Simulation summary

crystal & space group & case & theory & remark & calculated electronic band gap [eV] & observed \\
\hline
Ca$_2$Ga$_2$In & Immm & - & HSEsol & - & 0.00 & - \\
AgCoSeS & Cm & - & hybrid DFT (HSE06) & - & 0.90 & - \\
MgSiF6 & R-3 & - & HSE03 & - & 9.83 & - \\
Rh$_3$NiAl$_4$ & P4/mmm & - & hybrid DFT (HSE06) & - & 0.00 & - \\
Cu$_2$GaAlSe$_4$ & I-4 & shear strain of +3.6% between the [110] and [001] directions & hybrid DFT (HSE06) & - & 1.74 & unstrained CuAl0.5Ga0.5Se2 (alloy): band gap 2.21 eV (single crystal, 10 K, from A exciton series, wavelength-modulated reflectivity) \\
TaRhNiMn & I-4m2 & - & DFT-PBEsol & not the ground state & 0.00 & - \\
RbMnSe$_2$ & I-4m2 & - & DFT (LDA) & - & 0.00 & - \\
CdHgC$_4$N$_4$Se$_4$ & I-4 & - & hybrid DFT (HSE06) & - & 3.25 & - \\